Q: What does r2SCAN meta-GGA give for NbCuP$_{2}$ (No. 62)?
A: The average Bader charge of Nb is 1.41 e, the average Bader charge of Cu is 0.25 e and the average Bader charge of P is -0.83 e.

Task: estimate the r2SCAN+rVV10 result for AuScTe$_{2}$ (No. 113).
Answer: average Bader charge of Au -0.40 e, average Bader charge of Sc 1.67 e and average Bader charge of Te -0.63 e

Task: estimate the r2SCAN meta-GGA result for Y$_{2}$CoAs (No. 38).
Answer: average Bader charge of Y 1.56 e, average Bader charge of Co -1.36 e and average Bader charge of As -1.77 e

Q: What does r2SCAN meta-GGA give for Ti3AuIn2 (P4/mmm)?
A: The average Bader charge of Ti is 1.07 e, the average Bader charge of Au is -1.44 e and the average Bader charge of In is -0.89 e.

Task: estimate the r2SCAN meta-GGA result for La$_{4}$Cd$_{3}$In (No. 166).
Answer: average Bader charge of La 1.17 e, average Bader charge of Cd -1.09 e and average Bader charge of In -1.39 e

Task: estimate the r2SCAN meta-GGA result for RhZn$_{15}$ (No. 187).
Answer: average Bader charge of Rh -0.75 e and average Bader charge of Zn 0.05 e

Q: What does r2SCAN meta-GGA give for Ag$_{3}$Au$_{12}$Al (No. 123)?
A: The average Bader charge of Ag is 0.29 e, the average Bader charge of Au is -0.22 e and the average Bader charge of Al is 1.72 e.

Q: What does r2SCAN+rVV10 give for SrMnBi$_{2}$ (No. 139)?
A: The average Bader charge of Sr is 1.39 e, the average Bader charge of Mn is 0.57 e and the average Bader charge of Bi is -0.98 e.

Q: What does r2SCAN meta-GGA give for V$_{3}$W$_{3}$Cr (No. 2)?
A: The average Bader charge of V is 0.56 e, the average Bader charge of W is -0.56 e and the average Bader charge of Cr is 0.02 e.

Q: What does r2SCAN meta-GGA give for SrInSn$_{4}$ (No. 216)?
A: The average Bader charge of Sr is 1.38 e, the average Bader charge of In is 0.07 e and the average Bader charge of Sn is -0.36 e.

Q: What does r2SCAN meta-GGA give for Ba$_{2}$Sr$_{2}$Ag$_{3}$ (No. 12)?
A: The average Bader charge of Ba is 1.11 e, the average Bader charge of Sr is 0.99 e and the average Bader charge of Ag is -1.40 e.

Q: What does r2SCAN meta-GGA give for Pb$_{4}$LaSb$_{3}$O$_{13}$ (No. 160)?
A: The average Bader charge of Pb is 1.38 e, the average Bader charge of La is 2.20 e, the average Bader charge of Sb is 3.09 e and the average Bader charge of O is -1.31 e.

Q: What does r2SCAN+rVV10 give for stannite Cu2HgGeTe4 (I-42m)?
A: The average Bader charge of Cu is 0.21 e, the average Bader charge of Hg is 0.14 e, the average Bader charge of Ge is 0.42 e and the average Bader charge of Te is -0.24 e.

Q: What does r2SCAN meta-GGA give for LaYRh$_{4}$Sn$_{2}$ (No. 187)?
A: The average Bader charge of La is 1.49 e, the average Bader charge of Y is 1.75 e, the average Bader charge of Rh is -0.95 e and the average Bader charge of Sn is 0.27 e.

Task: estimate the r2SCAN+rVV10 result for AuSn3Se2 (I4/mmm).
Answer: average Bader charge of Au -0.81 e, average Bader charge of Sn 0.86 e and average Bader charge of Se -0.89 e

Task: estimate the r2SCAN meta-GGA result for ordered Hf$_{0.5}$Zr$_{0.5}$P (No. 164).
Answer: average Bader charge of Hf 1.78 e, average Bader charge of Zr 1.71 e and average Bader charge of P -1.74 e

Q: What does r2SCAN+U give for Zn$_{2}$NiV$_{3}$O$_{8}$ (No. 5)?
A: The average Bader charge of Zn is 1.35 e, the average Bader charge of Ni is 1.31 e, the average Bader charge of V is 2.03 e and the average Bader charge of O is -1.26 e.

Task: estimate the r2SCAN meta-GGA result for BaCuP (No. 187).
Answer: average Bader charge of Ba 1.29 e, average Bader charge of Cu -0.02 e and average Bader charge of P -1.28 e

Q: What does r2SCAN meta-GGA give for CrMnP$_{2}$ (No. 11)?
A: The average Bader charge of Cr is 1.03 e, the average Bader charge of Mn is 0.94 e and the average Bader charge of P is -0.99 e.

Q: What does r2SCAN meta-GGA give for Zr$_{4}$CN$_{3}$ (No. 166)?
A: The average Bader charge of Zr is 2.00 e, the average Bader charge of C is -2.16 e and the average Bader charge of N is -1.95 e.

Task: estimate the r2SCAN+U result for Ba2CeCrO6 (No. 139).
Answer: average Bader charge of Ba 1.58 e, average Bader charge of Ce 2.29 e, average Bader charge of Cr 2.10 e and average Bader charge of O -1.26 e

Q: What does r2SCAN meta-GGA give for V$_{4}$Cr$_{2}$Si$_{3}$C$_{3}$ (No. 15)?
A: The average Bader charge of V is 1.25 e, the average Bader charge of Cr is 0.92 e, the average Bader charge of Si is -0.66 e and the average Bader charge of C is -1.63 e.

Task: estimate the r2SCAN meta-GGA result for Ca$_{2}$Ni$_{6}$P$_{3}$ (No. 189).
Answer: average Bader charge of Ca 1.37 e, average Bader charge of Ni -0.06 e and average Bader charge of P -0.79 e

Q: What does r2SCAN meta-GGA give for CoNi$_{14}$Rh (No. 38)?
A: The average Bader charge of Co is 0.26 e, the average Bader charge of Ni is 0.01 e and the average Bader charge of Rh is -0.38 e.